rVV10 predicts that hcp Ar (space group P63/mmc) (at 2 GPa) has a harmonic average of the effective mass of holes over crystal directions of 1.852 mₑ.
DFT (r2SCAN) gives Ba2 O2 Pb1 S2 (space group P2_1/m, #11) (cell parameters taken from Ba2GeO2S2) a harmonic average of the effective mass of holes over crystal directions of 0.923 mₑ.
PBEsol+D3 predicts that As7 Bi1 O12 (space group P1, #1) (remark: doubtful) has a harmonic average of the effective mass of holes over crystal directions of 2.382 mₑ.
r2SCAN+D3(BJ) gives C22H12S4 (space group P-1, #2) (pressure: 2 GPa) (remark: doubtful: the cell isn't fully relaxed) a harmonic average of the effective mass of holes over crystal directions of 3.560 mₑ.
DFT-PBEsol predicts that Al6 N5 Sb1 (space group R3, #146) has a harmonic average of the effective mass of holes over crystal directions of 0.916 mₑ, a GH of 72.41 GPa, a Young's modulus (Voigt–Reuss–Hill average) of 186.0 GPa, a second-order elastic constant C11 of 245.3 GPa and a second-order elastic constant C12 of 97.62 GPa.
r2SCAN+D3(BJ) predicts that C9H7N5 (space group P-1, #2) (remark: doubtful) has a harmonic average of the effective mass of holes over crystal directions of 2.762 mₑ.
DFT (r2SCAN) gives Nb2Co2SiGe (space group P-4m2) (remark: doubtful) a harmonic average of the effective mass of holes over crystal directions of 0.573 mₑ.
rev-vdW-DF2 predicts that Bi2S2Se (space group R-3m) has a harmonic average of the effective mass of holes over crystal directions of 0.405 mₑ, a GH of 21.40 GPa, a Young's modulus (Voigt–Reuss–Hill average) of 53.32 GPa, a second-order elastic constant C11 of 86.51 GPa and a second-order elastic constant C12 of 26.12 GPa.
HISS predicts that C4H14Br2CoN2O6 (space group P2_1/c, #14) (cell parameters taken from C4H14Cl2CoN2O6) has a harmonic average of the effective mass of holes over crystal directions of 1.931 mₑ and a max. atomic spin moment ms of 2.710 μB.
DFT (LDA) gives Mg1 Pb2 Te4 Zn1 (space group Pm, #6) a harmonic average of the effective mass of holes over crystal directions of 0.478 mₑ.
DFT (r2SCAN) predicts that As1 Na2 S2 Sc1 Se2 (space group P2/m, #10) (cell parameters taken from Na2ScSbSe2S2) has a harmonic average of the effective mass of holes over crystal directions of 0.409 mₑ.
HSE06+D3(BJ) gives Cl2 O2 U1 (space group R-3m, #166) (remark: doubtful) a harmonic average of the effective mass of holes over crystal directions of 2.679 mₑ.
vdW-DF-cx gives Br2 Cl2 K2 Mg1 (space group I4/mmm, #139) a harmonic average of the effective mass of holes over crystal directions of 1.808 mₑ.
MS-B86bl gives Ir4Sb4TeS3 (space group R3) (on the lattice of Ir4Bi4TeS3) a harmonic average of the effective mass of holes over crystal directions of 0.446 mₑ and a median optical excitation energy of 3.259 eV.
r2SCAN+rVV10 gives Br1 Rh1 Te1 (space group P3m1, #156) (remark: doubtful) a harmonic average of the effective mass of holes over crystal directions of 1.556 mₑ.
DFT-PBEsol gives Bi1 Br1 Cl1 O4 Sb1 Sr2 (space group Pm, #6) (pressure: 8 GPa) a harmonic average of the effective mass of holes over crystal directions of 1.104 mₑ.